| formula | space group | case | functional | remark | energy of substitution [eV] |
|---|---|---|---|---|---|
| MoAl5 | P6322 | Ir substituting for Al (site 2 of 3), 1 in 40 | N12 | doubtful: it includes the strain energy of another functional's geometry | -0.13 |
| wakefieldite (yttrium vanadate) | - | As substituting for O (As_O), substitution level 1/24 | DFT-r2SCAN | doubtful: it includes the strain energy of another functional's geometry | 7.38 |
| Mg5PdIn | P4/mmm | Cd substituting for In, 1 in 4 | r²SCAN+SOC | doubtful: it includes the strain energy of another functional's geometry | 0.35 |
| Hg2GeSe4 | I-4 | Ga substituting for Hg (GaHg) (site 2 of 2), substitution level 1/10 | DFT (LDA) | doubtful: it includes the strain energy of another functional's geometry | -0.14 |